When Cd5S2Se2Te (space group P1) (Cm ordering, 58% unlike pairs) is calculated with HSEsol, the calculated band gap is 0.00 eV.
When Cs2CaMn2Te4 (space group C2/m) is calculated with vdW-DF-cx, the largest spin moment on one atom is 4.410 μB.
When Ba2Sr4TiO8 (space group I4/mmm) is calculated with LDA+U, the volume is 17.3 Å³/atom.
We ran GW (G0W0 from HSE06) on RbPbBi (space group P63mc) (+1% biaxial strain parallel to (11-20)) and found that its calculated smallest direct gap is 0.631 eV.
When MgSc2SiSe6 (space group R-3) is calculated with DFT-PBEsol, the formation energy is -1.10 eV/atom.
When LiAlSe2 (space group R3m) is calculated with vdW-DF-cx, the mean electron effective mass is 0.18 m_e.
When BaSr2S3 (space group C2/m) is calculated with MACE-MPA-0 (machine-learned potential), the shear modulus (Hill average) is 29.30 GPa, the Young's modulus (Hill average) is 72.25 GPa, the highest zone-centre vibration of the computed cell is 226.1 cm⁻¹, the energy relative to the Immm order is -3.497 meV/atom, the Poisson's ratio (Hill average) is 0.233 and the longitudinal speed of sound in a polycrystal is 4.715 km/s.
We ran WC on Li2CaAg2Bi2 (space group R-3m) (remark: doubtful: it includes the strain energy of another functional's geometry) and found that its formation energy is -0.44 eV/atom.
We ran DFT-PBEsol on Ta2Ni12AlGa (space group I4/mmm) and found that its density is 10.59 g/cm³, its mean distance to the nearest neighbour is 2.512 Å, its lattice constant a is 5.068 Å, its lattice constant c is 14.20 Å and its mean distance from the Ni site to its 12 nearest neighbours is 2.526 Å.
We ran DFT (r2SCAN) on NiCu2Sn4 (space group R-3m) (-1.5% biaxial strain parallel to (0001)) and found that its volume is 19.2 Å³/atom.
We ran hybrid DFT (HSE06) on CsRbVF2Br4 (space group I-4m2) and found that its formation energy is -2.09 eV/atom.
When CH8N4O4Te (space group P-1) (+1% biaxial strain parallel to (100)) is calculated with RS-DDH, the calculated band gap is 6.11 eV.
We ran PET-OMAD-S (machine-learned potential) on ordered Hf0.75Ti0.25P (space group P-6m2) (P-6m2 ordering, 0% unlike pairs) and found that its formation energy is -1.34 eV/atom.
We ran hybrid DFT (HSE06) on BaSrY2O5 (space group P-1) (+1.5% biaxial strain parallel to (001)) and found that its calculated smallest direct gap is 4.812 eV.
When Mg2CuInSe4 (space group I-4) (at 6 GPa) is calculated with hybrid DFT (HSE06), the volume is 23.3 Å³/atom.
We ran hybrid DFT (HSE06) on BaSn2O5 (space group C2/m) and found that its calculated smallest direct gap is 3.292 eV.
When GdTiO3 (space group P63/mmc) is calculated with DFT-PBEsol, the lattice constant a is 3.538 Å, the lattice constant c is 11.86 Å, the density is 6.541 g/cm³ and the mean distance to the nearest neighbour is 2.030 Å.
When MgBeZn2O4 (space group I-42m) is calculated with DFT-PBEsol, the elastic Debye temperature is 545.2 K.
When Sc2MnPt9 (space group I4/mmm) is calculated with DFT-PBEsol (remark: not the ground state), the volume is 15.1 Å³/atom.
When ZrTiGe2O8 (space group I-4) (+2.4% biaxial strain in the (001) plane) is calculated with hybrid DFT (HSE06), the lattice constant a is 4.884 Å, the lattice constant c is 10.19 Å, the density is 5.636 g/cm³, the mean distance to the nearest neighbour is 1.840 Å, the shortest distance from Zr to its first shell of neighbours is 2.145 Å and the longest distance from Zr to its first shell of neighbours is 2.252 Å.
We ran rVV10 on CsCl-type InLa (space group Pm-3m) and found that its volume is 31.2 Å³/atom.
We ran SevenNet-l3i5 (machine-learned potential) on MnSiN2 (space group P63/mmc) (remark: not the ground state; doubtful: it relaxed to a cell whose proportions differ from the given one's by over 8%; without LO-TO splitting) and found that its highest zone-center phonon frequency is 1137 cm-1.
When NbWMoSe6 (space group P3m1) is calculated with r2SCAN+rVV10, the volume is 21.1 Å³/atom.
When Ca2WInO6 (space group Fm-3m) (keeping the Ba2WInO6 lattice) is calculated with DFT (r2SCAN), the mean distance to the nearest neighbour is 2.187 Å and the mean distance from the Ca site to its 12 nearest neighbours is 2.927 Å.